First-principles data

When La$_{2}$HfRh$_{4}$Ge$_{3}$ [P-4m2, no. 115] is calculated with r2SCAN, the density of states within about 0.2 eV of the Fermi energy is 0.484 states/eV per atom.